r²SCAN predicts that Zr3Ru2Pt (#123) (under biaxial strain of +2% in the (001) plane) has a volume of 18 Å³ per atom.
r²SCAN predicts that half-Heusler ErNiBi (F-43m) has an elastic Debye temperature of 261.7 K.
GGA-PBEsol gives YSiGe (P6/mmm) a density of states within about 0.4 eV of the Fermi level of 0.538 states/eV per atom.
HSE gives Ba2NiAg3Si2 (#156) a formation energy of -0.2 eV per atom.
LDA predicts that Sn2CdBi2 (#139) has a density of states within about 0.2 eV of the Fermi level of 0.515 states/eV per atom.
GGA-PBEsol predicts that In2SnS (#122) (under biaxial strain of +3% in the (001) plane) has a volume of 31 Å³ per atom.
MGGAC predicts that Sc2Si4O11 (#2) (6 GPa) has a mean electron effective mass of 1.20 electron masses.
r²SCAN predicts that Sc5SeP4 (R-3m) has a lattice constant a of 3.778 Å, a lattice constant c of 46.41 Å, a density of 3.713 g/cm³ and a mean distance to the nearest neighbour of 2.637 Å.